First-principles data

At the DFT-PBE level, triclinic AlInPO₅ (space group P1) (remark: doubtful: it includes the strain energy of another functional's geometry) shows an excess enthalpy over a mechanical mixture of P1̄ In₂PO₅ and P1̄ Al₂PO₅ of -31.43 meV/atom. At the revPBE+D3(BJ) level, triclinic ordered Al₁.₅In₀.₅PO₅ (space group P1) (remark: doubtful: it includes the strain energy of another functional's geometry) shows an excess enthalpy over a mechanical mixture of P1̄ In₂PO₅ and P1̄ Al₂PO₅ of -128.1 meV/atom.